DFT results

| formula | symmetry | case | theory | remark | result |
|---|---|---|---|---|---|
| [Pb(SO4)2(H2O)4]²⁻ anion in water | - | octahedral, singlet, ligand bound by 2 sulfuryl O; ligand, in any protonation state: sulfate | ωB97M-V/SMD//B3LYP-D4 with 12 explicit outer waters | - | Σq_IAO(outer H2O) -0.38 e |
| hydroxylated α-Al2O3(1-102) with terminal and bridging OH densities of 4.1 and 4.1 nm⁻² | - | band of the O-H stretch of OH bonded to Al (one mode per cell) at the reacting site before the step O-H* + SiMe3(NMe2) → O-SiMe3* + HNMe2, slab model with a cell area of 1.2 nm² | DFT (PBEsol) | such values missed their lab check in r2SCAN+rVV10 | ω_harm 3757 cm-1 |
| wurtzite AlN | P63mc | Mg on Al's site next to interstitial H, charge +1, spin 1/2, about Cs symmetry, nucleus: Al with 4 N at 1.87 to 1.91 Å, 1.91 Å from the atom with the most spin, mean of 2 alike | PBEsol on HSE06 geometries | the isotropic part lacks core polarization | isotropic component of the aluminum-27 hyperfine interaction -14.2 MHz; ²⁷Al dipolar hyperfine coupling b (A∥ = a_iso + 2b) 0.38 MHz |
| Si(100)(2×1) with 0.5 ML OH and 0.5 ML H paired on each dimer, with OH confined to one side of the row | - | C atom (in a molecule with no bond to the surface; bonded to H, C and N; C-C 1.37 Å, C-N 1.37 Å) of intact adsorbed imidazole, adsorbed at an areal density of 0.85/nm² | HSE06 ΔSCF on r2SCAN+rVV10 geometries | the surface is metastable, as it has a lower form | EB(C 1s) (adsorbate-free surface E_vac = 0, calibrated to one experimental line) 291.05 eV |
| cleavage of the Zr–O bond of ZrF3–OSi(OH)3, a molecular model of zirconium silicate, by HF together with H3O⁺ in water | - | reactants plus 3 explicit H2O, preformed etchant complex conc. 1 M, incoming group attaches to the metal first | ωB97M-V/C-PCM//B3LYP-D4 | this method missed its lab check; the change with temperature is unreliable; the metal has fewer neighbors than in many solids, so may react far more easily than its film; the metal may hold too few waters; ωB97M-V's barriers on metals are below measured ones; forms with a further bridge, which can be much lower, were left out | log10 of the per-bond transition state theory rate in s⁻¹ at 80 °C with 1 M preformed etchant complex 8.7 |
| beta-Si3N4 | P63/m | substitutional Ag on the Si site, charge 0, spin 3/2, about Cs symmetry, nucleus: N with 2 Si at 1.67 to 1.68 Å and 1 Ag at 2.01 Å, 3.35 Å from the atom with the most spin, mean of 2 alike | HSE06 hybrid DFT | - | ¹⁴N Fermi contact hyperfine constant 7.34 MHz; axial part b of the ¹⁴N hyperfine interaction (A∥ = a_iso + 2b) 3.54 MHz; e²Qq/h (¹⁴N) -2.21 MHz; asymmetry parameter η 0.88; site spin magnetisation (Voronoi-cell integration) 0.300 electrons; local s-channel spin population (PAW-sphere projection) 0.011 electrons |
| Hf1 O4 Zr1 | Pc | substitutional N on the O site adjacent to substitutional Y on the Hf site, polar orthorhombic phase, Hf and Zr in alternate (001) planes, charge +3, spin 1/2, on the O site with 2 Hf and 1 Zr at a mean 2.11 Å, about C1 symmetry, nucleus: O with 1 N at 1.33 Å, 2 Zr at 2.24 to 2.27 Å and 1 Hf at 2.70 Å, 1.33 Å from the atom with the most spin | DD-PBE0 on HSE06 geometries | - | Fermi contact hyperfine coupling a_iso of ¹⁷O -20.4 MHz; anisotropic ¹⁷O hyperfine coupling constant b (A∥ = a + 2b) -38.4 MHz; ¹⁷O quadrupolar coupling constant CQ -11.5 MHz; site spin magnetisation (Voronoi-cell integration) 0.210 electrons |
| hydroxylated anatase TiO2(001) surface with a terminal OH density of 4.7 nm⁻² | - | reaction O-H* + Ti(OtBu)4 → O-Ti(OtBu)3* + tBuOH (first ligand exchange), 1.28 nm² simulation cell | r2SCAN+rVV10 | not checked against measurements | E(separated products) − E(separated reactants) -1.21 eV |
| rutile MgF2 | - | substitutional Er on the Mg site | HSE06 hybrid DFT | - | r_min(Er–F), charge state q = +1 2.13 Å; erbium displacement from the lattice site in the +1 charge state 0.01 Å; r_min(Er–F), charge state q = 0 2.15 Å; erbium displacement from the lattice site in the 0 charge state 0.01 Å; r_min(Er–F), charge state q = -1 2.14 Å; erbium displacement from the lattice site in the -1 charge state 0.40 Å |
| bare TiN(100) | - | C atom (in CO; bonded to O, and to Ti of the surface) of the adsorbed product of the step CCTBA → CO* + C11H10Co2O5* (CCTBA dissociates at its Co-C bond), coverage 0.86 per nm² | r2SCAN+rVV10 | the product may have lower forms | C–O bond length 1.13 Å; bond length between adsorbate C and surface Ti 2.18 Å; vertical distance above the highest heavy atom of the adsorbate-free surface 2.1 Å |
| amorphous oxide of In and Zn in the atomic ratio 2:1 | - | O atom (bonded to 2 In and 2 Zn; to 1 In and 2 Zn without the defect; 2.82 Å from the defect) at an O vacancy holding one H (charge -1; as H on metal; the missing O was bonded to 2 In and 1 Zn; nearest metals In at 1.4 Å, In at 2.0 Å, Zn at 3.1 Å, Zn at 3.2 Å and In at 3.7 Å) | r2SCAN meta-GGA | not checked against measurements; a learned potential made the glass; metals trap two of the electrons, and in HSE06 such forms are almost never as stable as charge +1; includes a lasting rearrangement of the glass; without the cell's charged background, about 0.2 eV higher per unit of positive charge; with the core hole its sign may differ | initial-state ΔBE(O 1s) vs. the O mean in the defect-free film -0.30 eV; O 1s binding energy shift without final-state effects, relative to the same atom in the absence of the defect -0.04 eV |
| diamond-cubic Ge | - | Te on a lattice site, uncharged | HSE06 (partly with r2SCAN force constants) + T-matrix and Boltzmann transport | the same calculation in r2SCAN missed its lab check; from a small supercell, whose images affect the defect strongly; the force constants are rough | defect concentration at which κ_latt(300 K) is 10% below its defect-free value 1e+19 cm⁻³; defect concentration at which κ_latt(300 K) is 50% below its defect-free value 1.7e+20 cm⁻³ |
| O-doped Ge (Fd-3m, 3.12 at.% substitutional O, 1.4×10²¹ cm⁻³) | - | periodic array of neutral dopants, at the undoped r2SCAN lattice, site symmetry mm2, no spin-orbit coupling, conduction band edge taken at L | r2SCAN meta-GGA | not checked against measurements; the host is distorted throughout the cell; another form is close in energy, and other methods may prefer it; its carriers are neither clearly free nor bound; the valence band edge is ill-defined | valence band edge shift due to doping (lowest split component) -0.497 eV; VBM spectral weight (lowest split component) 11 %; doping-induced shift of the second-lowest VBM-derived level -0.377 eV; spectral weight in the next-to-lowest level arising from valence band edge splitting 25 %; doping-induced shift of the third-lowest split valence band edge level -0.012 eV; spectral weight of the third-lowest level of the split top of the valence band 21 % |
| a Si vacancy near the interface of nitrided SiO2 on the polar faces of 4H-SiC | - | 0.6 Å into the 4H-SiC from interface 1, the Si face, (0001), of 4H-SiC against nitrided SiO2, at a site bonded to 3 C + 1 N | HISS | one site in one model; a metastable level in HSE06; the defect moves or rebonds away from this site; a broken-symmetry spin state; the same calculation in HSE06 missed its lab check | defect level (+1/-1) above EV of 4H-SiC 2.24 eV; defect level (0/-1) above EV of 4H-SiC 2.01 eV |
| the third transition state in the aqueous cleavage of the Si-N bond of SiF2-NH in the ring SiF2NH(SiH2NH) (a cluster model of silicon nitride) by HF | - | 3 further explicit waters, etchant at 1 mol/L, associative path; at this point: Si-N breaks | ωB97M-V/SMD//B3LYP-D4 | - | Wiberg bond index (WBI) for the Si-N bond to the departing group 0.17; IAO charge on the central Si atom 2.02 e; intrinsic atomic orbital (IAO) charge of the departing nitrogen -1.02 e |
| lone Bi ad-atom directly on InAs(110), with no layer in between | - | - | transition-state theory on HSE06//r2SCAN+rVV10 with r2SCAN+rVV10's prefactor | the same calculation in r2SCAN+rVV10 missed its lab check on barriers | jump rate per path in the next-easiest direction after the easiest at 25 °C 8.2e-06 s⁻¹; jump rate per path in the next-easiest direction after the easiest at 100 °C 0.026 s⁻¹; jump rate per path in the next-easiest direction after the easiest at 250 °C 260 s⁻¹; jump rate per path in the next-easiest direction after the easiest at 400 °C 42000 s⁻¹ |